Formula  Space group  Case  Method  Remark  Result
Bi2BaO6  P-31m, no. 162  hole trapped by its own lattice distortion  r2SCAN  -  self-trapping energy EST 0.67 eV; level energy relative to the VBM (E − E_VBM) 2.07 eV; distortion energy E_dist 1.40 eV
ZnMgSe2  Pna2_1, no. 33  electron trapped by its own lattice distortion  r²SCAN+rVV10  no self-trapped carrier was found  self-trapping energy EST 0.00 eV
SmSeO3Cl  Pnma, no. 62  electron trapped by its own lattice distortion  r2SCAN  -  self-trapping energy EST 1.70 eV; level depth from the CBM (E_CBM − E) 3.95 eV; distortion energy E_dist 2.25 eV; activation energy for hopping 0.83 eV
FeAs4  C222_1, no. 20  electron trapped by its own lattice distortion  r2SCAN  no self-trapped carrier was found  self-trapping energy EST 0.00 eV
AlCuSeS  I2_12_12_1, no. 24  hole trapped by its own lattice distortion  r2SCAN  no self-trapped carrier was found  self-trapping energy EST 0.00 eV
CrSr2N3  P-1, no. 2  electron trapped by its own lattice distortion  r2SCAN  no self-trapped carrier was found  self-trapping energy EST 0.00 eV
tetragonal lanthanum orthovanadate  I4_1/amd, no. 141  hole trapped by its own lattice distortion  r2SCAN  -  self-trapping energy EST 0.40 eV; level energy relative to the VBM (E − E_VBM) 0.99 eV; distortion energy E_dist 0.59 eV
CdHgTe2  P3m1, no. 156  electron trapped by its own lattice distortion  r²SCAN+rVV10  no self-trapped carrier was found  self-trapping energy EST 0.00 eV